Formula & Space group & Case & Functional & Remark & Result \\
\hline
Sb1 Sc1 Se1 & P4/nmm & - & DFT (PBEsol) & - & heat of formation -1.13 eV/atom \\
Mg3IrGa3Ge2 & P-62m & (10-10) surface, 5.9 Å film & MGGAC & doubtful & work function Φ 4.40 eV \\
C3 Mg2 (100) surface & C2/m & film thickness 4.7 Å & HSE06 hybrid DFT & - & EA 2.45 eV \\
Sb3 Ti5 (101) surface & I4/mcm & film thickness 7.2 Å & MS-B86bl & doubtful: it includes the strain energy of another functional's geometry & surface formation energy 1.08 J/m^2 \\
Mg3Cd2Zn2O7 & Cm & neutral Cd-on-Zn antisite (site 2 of 2), 42-atom cell, from the pure elements & r2SCAN meta-GGA & - & defect formation enthalpy ΔH_f 1.06 eV \\
ordered LaGa0.5Al3.5 & P-4m2 & thallium at the aluminum position (Tl_{Al}) (site 3 of 5), Tl doping level: 14.3% & MS-PBEl & - & electronic density of states near the Fermi level (within about 0.4 eV) 0.504 states/eV per atom \\
Cu1 Pt2 Si2 Sr1 & P-3m1 & lead at the silicon position (Pb_{Si}), sublattice concentration 1/8 & HSE06 hybrid DFT & - & electronic density of states near the Fermi level (within about 0.4 eV) 0.261 states/eV per atom \\
Nb3PdS6 & R-3 & (11-20) surface, 5.8 Å film & DFT (PBEsol) & - & electronic density of states near the Fermi level (within about 0.2 eV) 0.354 states/eV per atom \\
stannite-type Cu2CdGeTe4 & - & arsenic at the tellurium position (As_{Te}), sublattice concentration 1/16 & r2SCAN meta-GGA & - & calculated gap between the highest occupied and lowest unoccupied levels 0.000 eV \\
Al1 As3 Ga2 & P2_1 & neutral arsenic monovacancy (V_{As}) (next to 1 Al and 3 Ga), relative to the pure elements, supercell of 72 atoms & HSE06 hybrid DFT & doubtful: it includes the strain energy of another functional's geometry & defect formation enthalpy ΔH_f 3.96 eV \\
As4 Ba4 Mn1 N2 Ni3 & P1 & - & MACE-MPA-0 (machine-learned potential) & - & B_0 44 GPa \\
Cu1 Ga1 Hf2 & Fm-3m & - & AM05 & - & heat of formation -0.30 eV/atom \\